Calculated properties

When ion-pair production in the gas phase (e + InH3(OH2) → H2O⁺ + InH3⁻ + e) is calculated with B2GP-PLYP-D3(BJ)//ωB97X-D3(BJ) (remark: not checked against measurements), the thermochemical threshold at 0 K is 12.42 eV. When the gas-phase ion-pair formation e⁻ + Sb(vinyl) → Sb⁻ + C2H3⁺ + e⁻ is calculated with CCSD(T)//ωB97X-D3(BJ) (remark: not checked against measurements), the thermochemical threshold at 0 K is 10.02 eV. We ran PBE0-D3(BJ)//ωB97X-D3(BJ) on the gas-phase electron-impact dissociative ionization ReO3Br + e⁻ → Br⁺ + ReO3 + 2e⁻ (remark: not checked against measurements) and found that its thermochemical threshold at 0 K is 15.40 eV. When the gas-phase ion-pair formation e⁻ + AlMe2(NMe3) → AlMe(NMe3)⁺ + CH3⁻ + e⁻ is calculated with B2GP-PLYP-D3(BJ)//ωB97X-D3(BJ) (remark: not checked against measurements), the thermochemical threshold at 0 K is 8.20 eV. When the gas-phase dissociative ionization e⁻ + Te(iPr)Cl → Te(iPr)⁺ + Cl + 2 e⁻ is calculated with r2SCAN-D4//ωB97X-D3(BJ) (remark: not checked against measurements), the thermochemical threshold at 0 K is 10.72 eV. We ran ωB97M-V//ωB97X-D3(BJ) on the gas-phase DEA reaction ScCl3(PH3) + e⁻ → ScCl2(PH3)⁻ + Cl (remark: not checked against measurements; a ground state's spin is unsure) and found that its thermochemical threshold at 0 K is 4.49 eV. We ran r2SCAN-D4//ωB97X-D3(BJ) on the gas-phase dissociative electron attachment e⁻ + iPrOH → CH3CH(CH2)OH + H⁻ (parent molecule: isopropanol) (remark: not checked against measurements) and found that its thermochemical threshold at 0 K is 3.43 eV. We ran B2GP-PLYP-D3(BJ)//ωB97X-D3(BJ) on the gas-phase ion-pair formation e⁻ + SiMe2(OEt)2 → SiMe2(OEt)⁺ + OEt⁻ + e⁻ (remark: not checked against measurements) and found that its thermochemical threshold at 0 K is 9.39 eV.